Computed values

PBE+D3(BJ) gives Bi(Se) (site 2 of 7) in W₄SSe₇ in P3m1 (on 1 of 21 sublattice sites) (remark: doubtful: the moment doesn't fit the electron count, so bands are partly filled on this k-mesh) a net spin moment of the cell of 0.625 μB and a largest spin moment on one atom of 0.102 μB.
PBEsol gives F(O) (next to 1 Ti) in TiZrBa₂O₆ in P4mm (on 1 of 24 sublattice sites) (remark: doubtful) a net spin moment of the cell of 0.329 μB and a largest spin moment on one atom of 0.042 μB.
SCAN gives Mn(Ir) in IrSi in P2₁3 (on 1 of 16 sublattice sites) (remark: doubtful: the cell isn't fully relaxed) a net spin moment of the cell of 1.778 μB and a largest spin moment on one atom of 1.888 μB.
rev-vdW-DF2 predicts that B(Ge) (site 2 of 2) in ScGe₂SbTe₅ in P3m1 (on 1 of 8 sublattice sites) (remark: doubtful: the moment doesn't fit the electron count, so bands are partly filled on this k-mesh) has a net spin moment of the cell of 0.781 μB and a largest spin moment on one atom of 0.151 μB.
PBE predicts that P(O) (site 3 of 4) in ScLuSi₂O₇ in C2 (on 1 of 21 sublattice sites) has a net spin moment of the cell of 1 μB and a largest spin moment on one atom of 0.795 μB.
PBEsol gives Al(Si) in 2H-SiC in P6₃mc (on 1 of 18 sublattice sites) (remark: doubtful) a net spin moment of the cell of 0.302 μB and a largest spin moment on one atom of 0.022 μB.
PBE gives a neutral W vacancy (next to 3 S and 3 Se) in W2S3Se in P3m1 (24-atom cell) (remark: doubtful: the moment doesn't fit the electron count, so bands are partly filled on this k-mesh) a net spin moment of the cell of 1.154 μB and a largest spin moment on one atom of 0.230 μB.
PBE predicts that Ta(Zr) in TiZrPb₂O₆ in I4mm (on 1 of 4 sublattice sites) (remark: doubtful) has a net spin moment of the cell of 0.481 μB and a largest spin moment on one atom of 0.215 μB.
rSCAN gives Sb(Zr) in ZrHfSrBaO₆ in I-4 (on 1 of 4 sublattice sites) (remark: doubtful: the moment doesn't fit the electron count, so bands are partly filled on this k-mesh) a net spin moment of the cell of 0.778 μB and a largest spin moment on one atom of 0.226 μB.
LDA gives neutral V(Mg) (4-fold site) in PtMg₂O₄ in Imma (simulation box of 28 atoms) (remark: doubtful: the moment doesn't fit the electron count, so bands are partly filled on this k-mesh) a net spin moment of the cell of 1.152 μB and a largest spin moment on one atom of 0.280 μB.
PBE+D3(BJ) predicts that Fe(Mo) (next to 6 Se) in Mo₂SSe₃ in P3m1 (on 1 of 8 sublattice sites) (remark: doubtful) has a net spin moment of the cell of 2.001 μB.
LDA predicts that Sb(W) in MoWO₄ in P-6m2 (on 1 of 4 sublattice sites) (remark: doubtful) has a net spin moment of the cell of 0.013 μB and a largest spin moment on one atom of 0.001 μB.
r2SCAN gives neutral V(Cr) in spinel Cr₂CdS₄ (simulation box of 28 atoms) a net spin moment of the cell of 18 μB and a largest spin moment on one atom of 2.800 μB.
LDA gives Re(Mo) (site 1 of 3) in Mo₂S₃Se in P-6m2 (on 1 of 12 sublattice sites) (remark: doubtful) a net spin moment of the cell of 0.003 μB and a largest spin moment on one atom of 0.000 μB.
PBE predicts that N(O) (site 3 of 3) in GeSi₂O₆ in C2 (4.17% N doping) has a net spin moment of the cell of 1 μB and a largest spin moment on one atom of 0.542 μB.
LDA predicts that a neutral Cu interstitial in CaF2 in Fm-3m (24-atom cell) has a net spin moment of the cell of 0.999 μB and a largest spin moment on one atom of 0.416 μB.
PBE+D3(BJ) predicts that Se substituting for Cl (site 6 of 6) in Ir2Cl3Br3 in Pm (1 in 12) has a net spin moment of the cell of 1 μB and a largest spin moment on one atom of 0.289 μB.
PBEsol gives neutral V(La) in LaRbS₂ in R-3m (simulation box of 28 atoms) a net spin moment of the cell of 3 μB and a largest spin moment on one atom of 0.301 μB.
rev-vdW-DF2 gives a neutral Ti interstitial in TiSn2S4Se2 in P3m1 (36-atom cell) (remark: doubtful: the moment doesn't fit the electron count, so bands are partly filled on this k-mesh) a net spin moment of the cell of 0.626 μB and a largest spin moment on one atom of 0.144 μB.
PBE gives B substituting for C in LiC in Immm (under -1.5% of biaxial strain in the (100) plane, 1 in 16) (remark: doubtful) a net spin moment of the cell of 1 μB and a largest spin moment on one atom of 0.345 μB.
SCAN gives neutral Geᵢ in Ge₅Si in R3 (simulation box of 24 atoms) (remark: doubtful) a net spin moment of the cell of 0.458 μB and a largest spin moment on one atom of 0.036 μB.
PBE predicts that Al substituting for Si (site 2 of 3) in Ge3Si3N8 in Pm (1 in 6) (remark: doubtful: the moment doesn't fit the electron count, so bands are partly filled on this k-mesh) has a net spin moment of the cell of 0.716 μB and a largest spin moment on one atom of 0.137 μB.
PBEsol gives Mn(Zn) in ZnCdTe₂ in R3m (14.3% Mn doping) a net spin moment of the cell of 5 μB and a largest spin moment on one atom of 4.366 μB.
AM05 gives neutral V(In) (site 1 of 2) in Al₅In₂P₇ in Cm (simulation box of 42 atoms) (remark: doubtful: the moment doesn't fit the electron count, so bands are partly filled on this k-mesh) a net spin moment of the cell of 1.217 μB and a largest spin moment on one atom of 0.171 μB.
r2SCAN predicts that N(O) (next to 2 Mg and 2 Ti) in TiZrMgO₅ in Amm2 (5% N doping) has a net spin moment of the cell of 0.999 μB and a largest spin moment on one atom of 0.542 μB.
PBE+D3(BJ) predicts that Sb(Se) (site 1 of 2) in Al₄TeSe₂S in P3m1 (on 1 of 8 sublattice sites) (remark: doubtful: the moment doesn't fit the electron count, so bands are partly filled on this k-mesh) has a net spin moment of the cell of 0.558 μB and a largest spin moment on one atom of 0.064 μB.
TPSS gives Nb(W) in alpha-WO₃ in P4/nmm (25% Nb doping) (remark: doubtful) a net spin moment of the cell of 0.138 μB and a largest spin moment on one atom of 0.018 μB.
r2SCAN gives N(O) (site 1 of 3) in Ta₂O₅ in C2/m (5% N doping) a net spin moment of the cell of 0.999 μB.
PBE gives neutral V(Sb) in SbFeO₃ in R3c (simulation box of 30 atoms) (remark: doubtful) a net spin moment of the cell of 0.487 μB and a largest spin moment on one atom of 3.997 μB.
mBJ predicts that neutral Tiᵢ in TiSiC₂ in P3m1 (simulation box of 36 atoms) (remark: doubtful) has a net spin moment of the cell of 0.287 μB and a largest spin moment on one atom of 0.318 μB.
LDA predicts that neutral Al(As) in Al₂AsP in P-4m2 (simulation box of 32 atoms) (remark: doubtful: the moment doesn't fit the electron count, so bands are partly filled on this k-mesh) has a net spin moment of the cell of 1.556 μB and a largest spin moment on one atom of 0.543 μB.
PBEsol gives Sn(Al) in a sheet of AlS (on 1 of 18 sublattice sites) (remark: doubtful) a net spin moment of the cell of 0.500 μB and a largest spin moment on one atom of 0.013 μB.